Simulation summary

Calculations on the loss of one Si atom from adsorbed SiSiSi to the Mo(110) surface, leaving Si2* and Si* with r²SCAN+rVV10//rev-vdW-DF2 (remark: the same calculation in rev-vdW-DF2 missed its lab check; no saddle, as the path falls straight to the products) yield a top of the proposed energy profile, referenced to the adsorbed reactant of 0.62 eV. Calculations on the reaction Ru(dmpd)2* → Ru(CH3C(CH)CHC(CH2)CH3)(dmpd)* + H* on Ru(0001) precovered with 5.0 H per nm² (1.59 nm² cell, dmpd: 2,4-dimethylpentadienyl) with rev-vdW-DF2 (remark: this method missed its lab check on clean surfaces' barriers; the search may have missed a lower arrangement of the layer; the barrier may be too low, as DFT didn't follow the whole path; no saddle, as the path falls straight to the products; the top lies below the separated reactants or products) yield a top of the proposed energy profile, referenced to the adsorbed reactant of -0.04 eV.